Calculated properties

one-shot HSE06 on r2SCAN+rVV10 orbitals and geometries gives a substrate-free SnO2 film (tetragonal rutile, P42/mnm) with (110) orientation and 8 layers of cations (without adsorbed species) (remark: not checked against measurements; a one-shot gap may be too wide; the k-mesh can miss a band edge) an E_vac − E_CBM(bulk) averaged over both faces of 6.29 eV.
r²SCAN predicts that the Σ73 (981)[-111] symmetric tilt grain boundary in fcc Ir (remark: not checked against measurements) has a Griffith work of fracture of the perfect crystal on the boundary planes of 6.29 J m⁻².
r2SCAN + Boltzmann transport predicts that fcc Cu(110) with one surface Cu vacancy per cell (slab cell with in-plane area A = 108 Å^2) (remark: this method missed its lab check) has a diffuse scattering fraction 1 - p (0 for specular scattering) of 0.172, a current-direction-averaged slope of film resistivity versus inverse thickness per surface, thick-film limit of 2.26 μΩ cm nm, a Δρ·d per surface, thick-film limit, I ∥ [1-10] of 1.47 μΩ cm nm, a Δρ·d per surface, thick-film limit, I ∥ [001] of 3.05 μΩ cm nm, a diffuse scattering cross section per defect of 6.7 Å² and a Δ(ρt)/nd with nd in nm⁻² (clean surface as reference) of 0.88 μΩ cm nm.
transition-state theory on optB88-vdW//r2SCAN+rVV10 predicts that H2O adsorbed on a full inhibitor layer of (dimethylamino)trimethylsilane (bound by SiMe3(NMe2) → SiC5H14N* + ½ H2; 1.8 per nm²) on bare Pt(111) surface (supercell area of 1.67 nm²) (remark: r2SCAN+rVV10 missed its lab check on layers' densities and losses) has an activation energy of non-dissociative desorption at 250 °C (Arrhenius) of 0.27 eV, a base-10 logarithm of the rate constant for desorption of the intact molecule in s⁻¹ at 150 °C of 11.7, a base-10 logarithm of the rate constant for desorption of the intact molecule in s⁻¹ at 250 °C of 12.4, a base-10 logarithm of the rate constant for desorption of the intact molecule in s⁻¹ at 350 °C of 12.8 and a base-10 logarithm of the rate constant for desorption of the intact molecule in s⁻¹ at 450 °C of 13.0.
transition-state theory on RPBE with rev-vdW-DF2's prefactor gives a single F adatom on bare cubic TaN(100), distorted (remark: the same calculation in r2SCAN+rVV10 missed its lab check on barriers; a soft, vacancy-free slab, unlike the real crystal) a k_hop,2 per path, second-easiest direction (T = 25 °C) of 1.2e-07 s⁻¹, a k_hop,2 per path, second-easiest direction (T = 100 °C) of 0.00098 s⁻¹, a k_hop,2 per path, second-easiest direction (T = 250 °C) of 30 s⁻¹ and a k_hop,2 per path, second-easiest direction (T = 400 °C) of 9100 s⁻¹.
LC-ωPBE-D3(BJ)/SMD//B3LYP-D4 gives Si–F bond cleavage in Si(OH)3-F by H3PO4 in aqueous solution (3 additional explicit water molecules, 1 M etchant, associative pathway, not the lowest path found) (remark: this method missed its lab check) a Δ‡G at 25 °C (greatest increase from the reactants or any preceding local minimum) of 74.7 kJ/mol.
CCSD(T)//ωB97X-D3(BJ) predicts that the gas-phase dissociative electron attachment e⁻ + Ta(NtBu)H → Ta(NtBu) + H⁻ (remark: not checked against measurements; a ground state's spin is unsure; lacks the spin-orbit correction) has a thermochemical reaction threshold ΔE(0 K) of 1.88 eV.
B2GP-PLYP-D3(BJ)//ωB97X-D3(BJ) gives the gas-phase electron-impact dissociative ionization Rh(allyl) + e⁻ → Rh⁺ + allyl + 2e⁻ (remark: not checked against measurements; an atom's spin-orbit lowering may be too small) a thermochemical reaction threshold ΔE(0 K) of 10.69 eV.
optB88-vdW//rev-vdW-DF2 predicts that the reaction MoNCl4* + H* → MoNCl3* + HCl* on Mo/N-terminated β-Mo2N(001) (remark: this method puts whole depositions too far uphill) has a ΔEr (each adsorbed species calculated separately) of 0.87 eV.
scalar-relativistic CCSD(T) gives an isolated Na⁰–W⁰ atom pair (lowest electronic state found, unrestricted calculation) (remark: unlike r2SCAN's) a 2M_S at R = 0.6 Å of 1 and a 2M_S at R = 1.1 Å of 1.
RPBE on r2SCAN+rVV10 geometries predicts that one tin atom on an unsupported 1T-ZrS2 monolayer with two sulfur vacancies, one on each side, at the closest possible distance (remark: the same calculation in r2SCAN+rVV10 missed its lab check; may not be converged; the empty opening is metastable) has a transition-state energy relative to the isolated atom, for passage through the sheet of -1.29 eV and a saddle-point energy for permeation through the sheet, relative to an adatom on the pristine sheet of 0.80 eV.
PBEsol ΔSCF on r2SCAN geometries gives a Ti atom (bonded to 5 N at 2.08 to 2.15 Å and 1 O at 2.14 Å; bonded to the added O; 2.1 Å into the electrode from the electrode's outer plane against the amorphous SiO2) at O on N's site (4.2 Å into the electrode from the electrode's outer plane against the amorphous HfO2) in a stack of a-HfO2/a-SiO2 between TiN(001) electrodes with 1.7 extra O atoms per nm² (remark: atoms' shifts narrowly missed their lab check; one small model of the interface) a Ti 2p3/2 BE (vs. EF, calibrated to one measured line) of 455.44 eV, a Ti 2p core-level shift relative to the mean binding energy inside the defect-free electrode of -0.13 eV, a Ti 2p binding energy shift due to initial-state effects, relative to the line averaged over the electrode interior before the defect is introduced of -0.08 eV and a Ti 2p CLS, final-state part (ref. electrode interior mean, no defect) of -0.05 eV.
rev-vdW-DF2 gives CH2CCH_ads → CHCCH_ads + H_ads on aluminum-terminated RuAl(100) a d(C–H) at the transition state for the bond being cleaved of 1.59 Å, a ν‡ (magnitude of the imaginary frequency, fixed slab) of 1264 cm⁻¹, a q_Bader(ads) at the TS of -2.66 e and a ΔE_ZPE‡ for the forward reaction of -0.18 eV.
r2SCAN+rVV10 gives Co-substituted polar orthorhombic Hf0.5Zr0.5O2 with Co on 9.38% of cation sites and 4.69% of the O sites vacant to compensate it (no applied stress, one SQS realization with cell contents Zr15Hf14Co3O61) (remark: not checked against measurements) a calculated band gap (counting any defect levels) of 1.39 eV.
HSE06 on r2SCAN geometries predicts that P on Ga's site at the As core of the 90° Shockley partial in GaAs (space group F-43m) (Burgers vector 1/6⟨112⟩, line along ⟨110⟩, glide plane (111), core structure: glide set, with the double-period reconstruction, one defect per 16.0 Å of line) (remark: not checked against measurements) has an equilibrium charge state q at the dislocation core for EF = E_VBM + Eg/2 of -1 e, a lowest-formation-energy charge state in the bulk crystal, EF at midgap of 2 e, a Fermi level above the bulk VBM at which the defect in the bulk changes between charge states +2 and +1 of 0.74 eV and a Fermi level above the bulk VBM at which the defect in the bulk changes between charge states +1 and 0 of 0.89 eV.
r2SCAN-D4//ωB97X-D3(BJ) gives the gas-phase dissociative ionization e⁻ + AlMe2(dmp) → AlMe(dmp)⁺ + CH3 + 2 e⁻ (dmp: 3-dimethylaminopropyl) (remark: not checked against measurements) a thermochemical reaction threshold ΔE(0 K) of 8.15 eV.
rev-vdW-DF2 predicts that a substitutional Ga impurity at a lattice site 0.7 Å beneath the (111) surface of Mo (remark: this method missed its lab check on pure metals) has a substitutional incorporation energy (Ga source: gaseous GaH3 minus 3/2 H2, Mo sink: crystalline Mo) of -2.26 eV and a segregation energy E_seg with respect to the same type of site at a depth of 5.2 Å (negative if this site is favoured) of -1.11 eV.
a collision-limit estimate on r2SCAN-D4//PBE0-D3(BJ) predicts that the gas-phase reaction Se(hmds)2 → Se(hmds) + hmds (hmds: bis(trimethylsilyl)amido) (remark: not checked against measurements) has a log10 k∞ (s⁻¹), upper bound, 200 °C of -0.3, a log10 k∞ (s⁻¹), upper bound, 300 °C of 3.7 and a log10 k∞ (s⁻¹), upper bound, 400 °C of 6.5.
r2SCAN+rVV10 gives the reaction CH4(g) + H* → CH3* + H2(g) (exchange with a surface group; the two bonds swap partners) at a surface Si atom at a step's edge on H-covered 4H-SiC(000-1) surface with steps one bilayer high (surface supercell of 2.62 nm²) a QTAIM (Bader) charge of the reacting Si atom at the transition state of 2.89 e and a QTAIM (Bader) charge of the reacting C atom at the transition state of -0.46 e.
r2SCAN+rVV10 with HSE06 band edges + a hydrogenic model with r2SCAN's band mass gives a Na_i center in α-SnO (remark: an unsure finite-size correction; a lower state may be missing; this method missed its lab check) a trap level Et − Ev (1+/0) of 0.26 eV and a trap depth Ec − Et (1+/0) of 0.01 eV.
r2SCAN on r2SCAN+rVV10 geometries predicts that a surface Hf atom (bonded to 7 O, and to O of the adsorbate; 1.5 Å below the adsorbate-free surface's top heavy atom) beside reacted H2O2 (split into HO2 (on Hf) and H (on O)) on bare monoclinic HfO2(-111) (coverage 0.76 per nm²) (remark: other products may be lower) has a ground-state Bader charge of Hf of 2.65 e and a final-state Bader charge of Hf, including the core-hole charge of 2.79 e.
ωB97M(2)//PBE0-D3(BJ) gives the gas-phase reaction Ti(NEt2)(OMe)3 → Ti(NEt2)(OMe)2 + OMe (remark: not checked against measurements) a bond strength as the dissociation enthalpy at T = 298 K of 402.9 kJ/mol.
r2SCAN+rVV10//rev-vdW-DF2 gives the reaction Co(Me-amd)* + H* → Co* + HMe-amd* on Co(0001) (HMe-amd: N,N'-dimethylacetamidine, Me-amd: N,N'-dimethylacetamidinate) (remark: the same calculation in rev-vdW-DF2 missed its lab check; the saddle is only one stage's, and another may be higher; DFT didn't follow the whole path) an activation energy Ea (reference: reactants adsorbed separately) of 2.00 eV.
r2SCAN+rVV10 gives a slab model of the antipolar orthorhombic Pbca ZrO2 (001) surface (free-standing, 6 cation layers) (indexed with a = 10.1 Å, b = 5.3 Å, c = 5.1 Å, clean slab biaxially strained by +3%) (remark: not checked against measurements) a cation Bader charge averaged over cation layer 1 on both sides (layer 1 = outermost) of 2.58 e, a cation Bader charge averaged over cation layer 2 on both sides (layer 1 = outermost) of 2.67 e and a cation Bader charge averaged over cation layer 3 on both sides (layer 1 = outermost) of 2.68 e.